Crystal & Space group & Method & Remark & Highest-frequency Γ mode without LO–TO splitting [cm⁻¹] \\
\hline
Ag2Zn8Ga & C2/m & DFT (PBEsol) & without LO-TO splitting & 197 \\
TaPt2Pd & Pmmn & PET-OMAD-S (machine-learned potential) & without LO-TO splitting & 193 \\
Al3 Rh1 Sc3 Si2 & P-62m & DFT (PBEsol) & without LO-TO splitting & 387 \\
Al2 Ni1 Pt1 Ti2 & P-6m2 & MACE-MPA-0 (machine-learned potential) & without LO-TO splitting & 346 \\
Al5 Cu2 Ir2 Ni1 & Amm2 & MACE-MPA-0 (machine-learned potential) & without LO-TO splitting & 342 \\
Ag1 Ca5 & C2/m & PET-MAD-S 1.6 (machine-learned potential) & without LO-TO splitting & 174 \\
ordered Mg0.2Zn0.8S0.6Te0.4 & R3m & PET-OMAD-S (machine-learned potential) & without LO-TO splitting & 329 \\
Ge3 Ni1 Pt2 Ti3 & P3m1 & PET-OMat-S (machine-learned potential) & without LO-TO splitting & 309 \\
Ti2VSi2Ge & Cmmm & DFT (PBEsol) & without LO-TO splitting & 391 \\
Al4 Co5 Ta1 & P4/mmm & DFT (PBEsol) & without LO-TO splitting & 408 \\
Ir1 Ni4 Sc5 & P4/mmm & DFT (PBEsol) & without LO-TO splitting & 314 \\
Pd2 Sc1 Y1 & Fm-3m & SevenNet-l3i5 (machine-learned potential) & without LO-TO splitting & 200 \\
Ag2 B1 Ga1 S4 & I-4 & DFT (PBEsol) & without LO-TO splitting & 613 \\
Al4 Co1 Cu2 & R-3m & SevenNet-0 (machine-learned potential) & without LO-TO splitting & 372 \\
Ir2 Sc3 Zn1 & P4/mmm & PET-OMAD-S (machine-learned potential) & without LO-TO splitting & 297 \\
Ga3 In3 S1 Te5 & Cm & PET-OMat-S+D3(BJ) (machine-learned potential) & without LO-TO splitting & 313 \\
B3 Fe1 Mn1 & Cmcm & DFT (PBEsol) & without LO-TO splitting & 948 \\
La1 O6 Sb1 Zr1 & P312 & MACE-MPA-0 (machine-learned potential) & without LO-TO splitting & 626 \\
Pt2 Ru1 Sc3 & P-3m1 & PET-OMAD-S (machine-learned potential) & without LO-TO splitting & 258 \\
Ag4 Cu5 & P-1 & DFT (PBEsol) & without LO-TO splitting & 212 \\
As1 Sc4 Se4 & I4/m & DFT (PBEsol) & without LO-TO splitting & 256 \\
Au1 Co3 Sn2 & P-3m1 & MACE-MPA-0 (machine-learned potential) & without LO-TO splitting & 195 \\
VMo4 & R-3m & SevenNet-0 (machine-learned potential) & without LO-TO splitting & 160 \\
Ir3 Ru2 Zn1 & P4/mmm & DFT (PBEsol) & without LO-TO splitting & 258 \\